Calculations on a (100) thin film of Ni6Sc2Si (roughly 8 angstroms thick, using the ordered phase's crystallographic axes, outermost nickel atoms replaced by platinum) with HSE06 yield a calculated E_gap of 0.00 eV.